| compound | space group | case | method | formation energy of the defect with the Fermi level at mid-gap, under growth conditions that favour it [eV] |
|---|---|---|---|---|
| Mg2SnSiP4 | I-4 | Li at the Mg position | the study of a defect (r2SCAN, against HSE06's band edges, with one trapped carrier's self-interaction removed) | 0.65 |